## NbCrMo intermetallic (Imma)
rSCAN results
remark: doubtful: it includes the strain energy of another functional's geometry
formation energy referenced to the Fd-3m phases of NbCr2 and NbMo2: 30.05 meV atom⁻¹